Calculated properties

r2SCAN run on fcc silver, substitutional Ti impurity (TiAg) (remark: the same calculation in PBEsol missed its lab check) finished: principal value of the isotropic elastic dipole tensor, P (positive = expansive) = 0.3 eV
r2SCAN run on cubic diamond (carbon), Be interstitial (Be_i), in the lowest-energy configuration along its migration path (remark: this method missed its lab check) finished: isotropic elastic dipole in charge state +2 with the Fermi level at the VBM (positive for lattice expansion) = 17.9 eV
r2SCAN run on Cu (copper) (space group Fm-3m), Ni-vacancy complex (NiCu–VCu), in the lowest-energy configuration along its migration path (remark: a rival form or path lies close; the same calculation in PBEsol missed its lab check) finished: principal value of the isotropic elastic dipole tensor, P (positive = expansive) = -5.2 eV
RPBE run on Mo (molybdenum) (space group Im-3m), substitutional Re impurity (ReMo) (remark: the same calculation in PBEsol missed its lab check) finished: principal value of the isotropic elastic dipole tensor, P (positive = expansive) = -1.4 eV
r2SCAN run on c-boron nitride, O substitutional on N (ON), most stable configuration of each charge state (remark: not checked against measurements) finished: isotropic elastic dipole in charge state +1 with the Fermi level at the VBM (positive for lattice expansion) = 1.2 eV
RPBE run on Pt (platinum) (space group Fm-3m), substitutional Y impurity (YPt) (remark: the same calculation in PBEsol missed its lab check) finished: principal value of the isotropic elastic dipole tensor, P (positive = expansive) = 11.7 eV
RPBE run on B2 NiAl (space group Pm-3m), Co on Al's site (remark: not checked against measurements) finished: principal value of the isotropic elastic dipole tensor, P (positive = expansive) = -2.2 eV
DD-r2SCAN run on zinc-blende GaAs (space group F-43m), Co on Ga's site, in its lowest form at each charge finished: isotropic elastic dipole in charge state -1 with the Fermi level at the VBM (positive for lattice expansion) = -1.5 eV
DD-r2SCAN run on zinc-blende aluminum arsenide, Al on the As site (AlAs), most stable configuration of each charge state (remark: not checked against measurements) finished: isotropic elastic dipole in charge state +1 with the Fermi level at the VBM (positive for lattice expansion) = 5.3 eV
RPBE run on B20 cobalt monosilicide (space group P2_13), Ru substitutional on Co (RuCo) (remark: not checked against measurements) finished: principal value of the isotropic elastic dipole tensor, P (positive = expansive) = 7.4 eV
r2SCAN run on germanium-I, Na interstitial (Na_i), in the lowest-energy configuration along its migration path (remark: this method missed its lab check) finished: isotropic elastic dipole in charge state +1 with the Fermi level at the VBM (positive for lattice expansion) = 8.0 eV
DD-r2SCAN run on zinc-blende indium phosphide (space group F-43m), As substitutional on In (AsIn), most stable configuration of each charge state finished: isotropic elastic dipole in charge state 0 (positive for lattice expansion) = 0.3 eV